Calculated properties

- ZrTa5C6 (P-3m1), -1% uniaxial strain along [11-20]: r2SCAN mean transverse strain 0.233 %
- TaWCrC (P-3m1), +1.2% uniaxial strain along [0001]: LDA mean transverse strain -0.282 %